{"compound": "Ga7AlN6As2", "space_group": "P3m1", "system": "Zn on the Ga site (site 4 of 7), 1 in 21", "method": "r2SCAN", "D(E) averaged from about 0.4 eV below to about 0.4 eV above E_F [states/eV per atom]": 0.080}
{"compound": "CoCu", "space_group": "R-3m", "method": "PET-OMat-S (machine-learned potential)", "second-order elastic constant C44 [GPa]": 55.64, "Poisson's ratio (Hill)": 0.317, "longitudinal sound speed in the polycrystalline material [km/s]": 5.353, "transverse wave speed c_T in a polycrystalline solid [km/s]": 2.768, "elastic-constant Debye temperature T_D [K]": 411.0}
{"compound": "ZrNb2N", "space_group": "P4/nmm", "system": "(1 0 0) face, 6.6 Å film", "method": "MS0", "remark": "doubtful: it includes the strain energy of another functional's geometry", "surface formation energy [J m⁻²]": 2.48}
{"compound": "beta-Ti3Au", "method": "r2SCAN+rVV10", "D(E) averaged from about 0.4 eV below to about 0.4 eV above E_F [states/eV per atom]": 0.995}
{"compound": "MgSc2Al9", "space_group": "P4/mmm", "system": "W on the Sc site, 1 in 8", "method": "SevenNet-0 (machine-learned potential)", "substitution energy E_sub [eV]": 0.95}
{"compound": "Ru3RhAl4", "space_group": "P4/mmm", "method": "HSE06", "remark": "doubtful: it includes the strain energy of another functional's geometry", "formation energy from the elements [eV atom⁻¹]": -0.98}
{"compound": "Ti2TaW2Mo4", "space_group": "C2/m", "method": "r2SCAN+SOC", "D(E) averaged from about 0.2 eV below to about 0.2 eV above E_F [states/eV per atom]": 0.735}
{"compound": "IrBi2", "space_group": "C2/m", "system": "(001) surface, 17.5 Å film", "method": "MGGAC", "vacuum work function [eV]": 4.03}
{"compound": "ZrPd2Cu", "system": "(100)-oriented film, about 8 Å thick ({110} on the underlying tetragonal axes), with Au for the outermost Cu", "method": "LDA", "calculated E_g [eV]": 0.00}
{"compound": "AgAlO2", "space_group": "I-42d", "system": "neutral Ag self-interstitial, 32-atom cell, from the pure elements", "method": "PBEsol", "defect formation energy [eV]": 3.03}
{"compound": "Au3Ag6In2", "system": "(001)-oriented film, about 10 Å thick (on the ordered crystal's own axes)", "method": "mBEEF", "vacuum work function [eV]": 4.29}
{"compound": "ZrSn3S8", "space_group": "P3m1", "system": "Pb on the Sn site (site 3 of 3), 16.7% Pb", "method": "r2SCAN+rVV10", "calculated widest gap in the density of states around E_F [eV]": 0.876, "calculated gap between the highest occupied and lowest unoccupied levels [eV]": 0.876}
{"compound": "VTaCSi", "space_group": "P-3m1", "system": "neutral Ta interstitial, 32-atom cell, from the pure elements", "method": "LDA", "remark": "doubtful: it includes the strain energy of another functional's geometry", "defect formation energy [eV]": 2.05}
{"compound": "half-Heusler TiNiGe", "space_group": "F-43m", "method": "PBEsol", "longitudinal sound speed in the polycrystalline material [km/s]": 6.445, "transverse wave speed c_T in a polycrystalline solid [km/s]": 3.662, "elastic-constant Debye temperature T_D [K]": 496.2}
{"compound": "YRhBC", "space_group": "P4/nmm", "method": "AM05", "D(E) averaged from about 0.4 eV below to about 0.4 eV above E_F [states/eV per atom]": 0.468}
{"compound": "NiPtTe10", "space_group": "C2/m", "method": "SevenNet-l3i5 (machine-learned potential)", "VRH shear modulus G [GPa]": 9.36, "modulus of elasticity (Hill average) [GPa]": 23.30, "highest zone-center phonon frequency of the computed cell [cm⁻¹]": 208.2, "enthalpy of mixing ΔH_mix from the P2/m end members PtTe5 and NiTe5 [meV/atom]": 3.022, "Poisson's ratio (Hill)": 0.245, "longitudinal sound speed in the polycrystalline material [km/s]": 1.972}
{"compound": "Ti8C3N2", "space_group": "C2/m", "method": "PET-MAD-S 1.6 (machine-learned potential)", "remark": "without LO-TO splitting", "top zone-centre optical mode [cm⁻¹]": 708}
{"compound": "Hf2TaMoSi2", "space_group": "Pmc21", "system": "(1 1 0) face, 9.7 Å film", "method": "r2SCAN", "vacuum work function [eV]": 3.18}
{"compound": "YPdZn", "space_group": "P-62m", "method": "PET-MAD-S 1.6 (machine-learned potential)", "volume [Å³ per atom]": 19.5}
{"compound": "Pb6SbSnS8", "space_group": "P1", "system": "middle pair", "method": "r2SCAN", "remark": "doubtful: it includes the strain energy of another functional's geometry", "E_int of the pair (< 0 for attraction) [eV]": -0.231}
{"compound": "Rb2MnI6", "space_group": "Fm-3m", "method": "PBEsol+DMFT", "calculated E_g [eV]": 0.45}
{"compound": "Sn3GeRuP4", "space_group": "P1", "method": "r2SCAN", "formation energy from the elements [eV atom⁻¹]": -0.17}
{"compound": "HfPtZn", "space_group": "Cmcm", "method": "SG4", "remark": "doubtful: it includes the strain energy of another functional's geometry", "formation energy from the elements [eV atom⁻¹]": -0.83}
{"compound": "AlSiO3", "system": "(10-10) film, about 8 Å thick (on the ordered crystal's own axes), with Se for the outermost O", "method": "mBEEF", "electron affinity [eV]": 2.58}